r2SCAN predicts that the orthorhombic perovskite strontium hafnium oxide (001) surface in Pnma (11.5 Å film) has an electron affinity (EA) of 1.74 eV.
optB88-vdW predicts that a 2D form of Ge2S5SbSc in P3m1 (1 layer) (remark: doubtful) has an IP of 6.48 eV.
PET-OMat-S (machine-learned potential) predicts that the (001) surface of Mg2ZnO3 in Immm (4.5 Å film) has a surface energy of 2.15 J m-2.
HSE06 gives the Ge2Sc2SeTe4 (010) surface in Cm (8.6 Å film) a computed bandgap of 1.60 eV.
LDA gives the wurtzite boron monophosphide (10-10) surface in P6_3mc (11.1 Å film) (remark: doubtful: it includes the strain energy of another functional's geometry) a surface energy of 1.73 J m-2.
PET-OMAD-S (machine-learned potential) predicts that ordered Cd0.75Zn0.25Te0.25Se0.75 in R3m has a formation enthalpy of -0.52 eV atom⁻¹.
LDA predicts that the GeNiTi (100) surface in Pnma (12.2 Å film) has a work function of 3.22 eV.
LAK gives a 2D form of Br2I4MgSn an IP of 6.89 eV.